| Crystal | Space group | Method | Electronic density of states at the Fermi level N(EF) [per eV per atom] |
|---|---|---|---|
| Ca1 Ni3 Zn2 | P6/mmm, no. 191 | DFT (r2SCAN) | 0.53 |
| La3IrSi3 | C2/m | DFT (r2SCAN) | 0.60 |
| Hf5Sb3 | Pnma | DFT (r2SCAN) | 0.63 |
| Ca1 La1 Rh1 | P3m1, no. 156 | r2SCAN+rVV10 | 0.31 |
| Bi1 Fe1 O6 Ta1 | P4₂nm, no. 102 | r2SCAN+U | 0.062 |
| Fe1 Nb4 Ni1 | P4/mcc, no. 124 | DFT (r2SCAN) | 0.90 |
| In1 Ir3 Sc4 | P4/mmm, no. 123 | DFT (r2SCAN) | 0.45 |
| TiIr4Al3 | I4/mmm | DFT (r2SCAN) | 0.30 |
| La3Ni2Zn9 | Immm | DFT (r2SCAN) | 0.54 |
| La2 Ni1 Sc1 Se5 | Cmc2₁, no. 36 | DFT (r2SCAN) | 0.10 |
| Se1 Th1 | Pm3̄m, no. 221 | DFT (r2SCAN) | 0.41 |
| Ga1 Ir2 Zn6 | C2/m, no. 12 | DFT (r2SCAN) | 0.30 |
| Pd1 Rh1 Sr6 | Amm2, no. 38 | r2SCAN+rVV10 | 0.57 |
| Mo₆Fe₇ mu phase | - | DFT (r2SCAN) | 0.95 |
| Mn1 Si4 Ti1 | P2, no. 3 | DFT (r2SCAN) | 0.36 |
| Mg1 Sr1 | Cmcm, no. 63 | DFT (r2SCAN) | 1.06 |
| Ga1 Si1 Te4 | I4̄, no. 82 | r2SCAN+rVV10 | 0.96 |
| HfCrAl5 | P4/mmm | DFT (r2SCAN) | 0.37 |
| Bi1 In1 Sn2 | R3m, no. 160 | r2SCAN+rVV10 | 0.44 |
| Ni4 P2 Y1 | P4₂/mnm, no. 136 | DFT (r2SCAN) | 0.72 |
| CaRh6Si4 | P-6m2 | DFT (r2SCAN) | 0.32 |
| Ba1 Ge2 In1 Mg1 | I4̄m2, no. 119 | DFT (r2SCAN) | 0.34 |
| Ga1 La2 Ni3 Sn4 | P4̄m2, no. 115 | DFT (r2SCAN) | 0.42 |
| Ni2Pt3Zn4 | C2/m | DFT (r2SCAN) | 0.42 |
| Eu1 La2 Pb3 Pt2 Rh1 | Amm2, no. 38 | DFT (r2SCAN) | 0.66 |
| χ-phase Ti₅Re₂₄ | - | DFT (r2SCAN) | 0.87 |
| Cr1 V2 W5 | Pbam, no. 55 | DFT (r2SCAN) | 0.37 |
| Eu1 Mg1 Pb2 | P4/mmm, no. 123 | DFT (r2SCAN) | 0.49 |
| Ag13Al2 | P-1 | DFT (r2SCAN) | 0.26 |
| Ag2 Au1 Ba1 Zn1 | Imm2, no. 44 | DFT (r2SCAN) | 0.49 |
| N3 Sc2 Si3 Ti4 | C2/c, no. 15 | DFT (r2SCAN) | 0.45 |
| Ag4 Mg1 Sb1 | C2/m, no. 12 | DFT (r2SCAN) | 0.25 |